Simulation summary

## trigonal HgAsP (space group P3m1), p-type carriers
r²SCAN with spin–orbit coupling results
remark: The undoped crystal's own electrons and holes change the coefficient by 10 μV/K or more up to 10¹⁹ per cm³ at 600 K and up to 10¹⁹ at 900 K, and the second set's often at heavier doping and lower temperature too. Those values, of which some even have their sign reversed, hang on the gap, and on giving electrons and holes the same relaxation time. r2SCAN usually makes a gap too narrow. HSE06 gives these bands a gap of 0.61 eV
highest power factor over relaxation time (300 K): 20 ×10¹⁰ W/(m K² s)
highest power factor over relaxation time (600 K): 40 ×10¹⁰ W/(m K² s)
highest power factor over relaxation time (900 K): 82 ×10¹⁰ W/(m K² s)

## orthorhombic Ca$_{2}$Ga$_{2}$O$_{5}$ (space group Ima2), p-type carriers
r²SCAN with spin–orbit coupling results
highest power factor over relaxation time (300 K): 12 ×10¹⁰ W/(m K² s)
highest power factor over relaxation time (600 K): 24 ×10¹⁰ W/(m K² s)
highest power factor over relaxation time (900 K): 33 ×10¹⁰ W/(m K² s)

## K4GeO4 (space group P-1), electrons
HSE06 with spin–orbit coupling results
highest power factor over relaxation time (300 K): 2.8 ×10¹⁰ W/(m K² s)
highest power factor over relaxation time (600 K): 7.8 ×10¹⁰ W/(m K² s)
highest power factor over relaxation time (900 K): 14 ×10¹⁰ W/(m K² s)

## orthorhombic Ba$_{3}$MgGe$_{2}$ (space group Ibam), electron carriers
r²SCAN with spin–orbit coupling results
remark: The undoped crystal's own electrons and holes change the coefficient by 10 μV/K or more up to 10¹⁹ per cm³ at 600 K and up to 10²⁰ at 900 K, and the second set's often at heavier doping and lower temperature too. Those values hang on the gap, and on giving electrons and holes the same relaxation time. r2SCAN usually makes a gap too narrow. HSE06 gives these bands a gap of 0.46 eV
highest power factor over relaxation time (300 K): 8.7 ×10¹⁰ W/(m K² s)
highest power factor over relaxation time (600 K): 22 ×10¹⁰ W/(m K² s)
highest power factor over relaxation time (900 K): 32 ×10¹⁰ W/(m K² s)